[r²SCAN] TiMn₂Te₄ (space group Cmmm): density = 5.84 g/cm³, energy relative to competing phases = 85 meV atom⁻¹, E_coh = 3.50 eV/atom, density of states at the Fermi level = 0.12 per eV per atom
[r2SCAN+rVV10] TaSnLaO₆ (space group P312): density = 6.98 g/cm³, energy relative to competing phases = 80 meV atom⁻¹, E_coh = 6.63 eV/atom
[r²SCAN] magnesioferrite (Fe₂MgO₄): density = 4.41 g/cm³, E_coh = 5.20 eV/atom [measured: density 4.52 g/cm³ (cubic)]
[r²SCAN] LaKSi (space group Pmmn): density = 2.70 g/cm³, energy relative to competing phases = 24 meV atom⁻¹, E_coh = 3.66 eV/atom, density of states at the Fermi level = 0.63 per eV per atom
[r²SCAN] FeSr₂LiN₂ (space group P4₂/mmc): density = 4.07 g/cm³, energy relative to competing phases = 42 meV atom⁻¹, E_coh = 3.83 eV/atom, density of states at the Fermi level = 0.01 per eV per atom
[r2SCAN+U] Mo₃Mg₂Na₃O₈ (space group I2₁3): density = 5.04 g/cm³, energy relative to competing phases = 115 meV atom⁻¹
[r2SCAN+U] FeNiSmCaO₆ (space group P2₁): density = 6.12 g/cm³, energy relative to competing phases = -2 meV atom⁻¹
[r2SCAN+U] GaMn₂Na₆O₃F₇ (space group P3m1): density = 3.48 g/cm³, energy relative to competing phases = 24 meV atom⁻¹
[r²SCAN] ZrTiMn4 (space group F-43m), no spin: density = 7.51 g/cm³, E_coh = 3.77 eV/atom, density of states at the Fermi level = 1.801 per eV per atom
[r2SCAN+U] FeMnF₅ (space group P2₁/c): density = 3.79 g/cm³, energy relative to competing phases = 16 meV atom⁻¹
[r²SCAN] HgFr₂O₂ (space group I4/mmm): density = 7.46 g/cm³
[r²SCAN] Ge₃N₄ (space group Cmcm): density = 7.01 g/cm³, energy relative to competing phases = 583 meV atom⁻¹, E_coh = 3.98 eV/atom [measured: Ge3N4 (phase not stated): density 5.2 g/cm³]
[r²SCAN] AgYS₂ (space group R3̄m): density = 5.05 g/cm³, energy relative to competing phases = 38 meV atom⁻¹
[r²SCAN] Nb2Tc (space group I4/mmm): density = 9.40 g/cm³, E_coh = 6.67 eV/atom, density of states at the Fermi level = 0.423 per eV per atom
[r²SCAN] InTiC (space group P3m1): density = 6.21 g/cm³, energy relative to competing phases = 474 meV atom⁻¹, E_coh = 5.08 eV/atom, density of states at the Fermi level = 0.30 per eV per atom
[r2SCAN+rVV10] ScAg₂SbO₅ (space group P1̄): density = 6.12 g/cm³, energy relative to competing phases = 77 meV atom⁻¹, E_coh = 4.79 eV/atom
[r²SCAN] NbAu₂BaS₄ (space group Cm): density = 6.42 g/cm³, energy relative to competing phases = 41 meV atom⁻¹, E_coh = 4.50 eV/atom, density of states at the Fermi level = 0.13 per eV per atom
[r²SCAN] TiFeLa₂SiN₃ (space group P2₁/m): density = 5.93 g/cm³, energy relative to competing phases = 48 meV atom⁻¹, E_coh = 5.87 eV/atom, density of states at the Fermi level = 0.20 per eV per atom
[r²SCAN] Fe₃Sc₂Si₃ (space group Cmcm): density = 4.94 g/cm³, energy relative to competing phases = 223 meV atom⁻¹, E_coh = 4.87 eV/atom, density of states at the Fermi level = 0.63 per eV per atom
[r²SCAN] Be₆C₂O₃ (space group P1), NM calculation: density = 2.19 g/cm³, E_coh = 5.43 eV/atom
[r²SCAN] CrNbN (space group P4/nmm): density = 7.78 g/cm³, E_coh = 5.73 eV/atom, density of states at the Fermi level = 0.406 per eV per atom
[r2SCAN+rVV10] BeLi₂GeO₄ (space group Pc): density = 3.58 g/cm³, energy relative to competing phases = -13 meV atom⁻¹, E_coh = 5.23 eV/atom
[r²SCAN] GaSc₃O₄ (space group P2₁/c): density = 4.38 g/cm³, energy relative to competing phases = 94 meV atom⁻¹, E_coh = 6.49 eV/atom, density of states at the Fermi level = 0.06 per eV per atom
[r2SCAN+rVV10] NbScSe₄ (space group P1̄), NM calculation: density = 5.40 g/cm³, E_coh = 4.86 eV/atom, density of states at the Fermi level = 0.247 per eV per atom